Formula  Symmetry  Functional  Remark  Electron effective mass m* [m_0]
C16H11ClO  P1  HSE06+D3(BJ)  doubtful  5.54